{"formula": "Ba2ZrSnO6", "sg": "Fm-3m", "xc": "CHGNet 0.3.0 (machine-learned potential)", "remark": "doubtful", "energy of mixing from BaZrO3 and BaSnO3 in the I4/mcm structure [meV/atom]": -34.26}